Computed values

formula  space group  method  average electron effective mass [m₀]
SrPt(BO3)2  R-3  DFT (r2SCAN)  2.60
Cs2Ag2SrBr6  C2/m  r2SCAN+rVV10  0.40
half-Heusler ZrPdSn  -  DFT (r2SCAN)  0.58
CsAgPdBr6  P312  r2SCAN+rVV10  5.00
LiLuPdSi  F-43m  DFT (r2SCAN)  0.44
Eu3Sb5O12  I-43m  DFT (r2SCAN)  23.00
NaSnBrF2  P21/m  DFT (r2SCAN)  0.80
LiTlPdF6  P42nm  DFT (r2SCAN)  0.73
C6H7NS  P-1  r2SCAN+rVV10  4.30
Sr2LaPaO6  P21/c  DFT (r2SCAN)  28.00
Ca2MoF8  C2/m  r2SCAN+U  2.00
RbHC4O4Cl6  C2/c  r2SCAN+rVV10  3.20
Li4BiInO6  C2  DFT (r2SCAN)  0.53
Zr2Pt2GaBi  I-42d  DFT (r2SCAN)  0.92
HfTiCo2Sb2  Pm  DFT (r2SCAN)  1.70
RbLiCuF6  Imma  DFT (r2SCAN)  1.40
K2PbCuF8  P-1  DFT (r2SCAN)  1.90
Rb2GdInO4  P-3m1  DFT (r2SCAN)  0.50
CsTlGa2Cl8  R-3  r2SCAN+rVV10  0.61
NaClF2  R-3m  DFT (r2SCAN)  1.00
Na2SnSe3  P21/c  r2SCAN+rVV10  0.36
Cs3Bi3NpSe8  R-3m  r2SCAN+rVV10  9.40
K3AlTe3  P21/c  r2SCAN+rVV10  0.91
ammonium hexachloroplatinate ((NH4)2PtCl6)  Fm-3m  r2SCAN+rVV10  0.65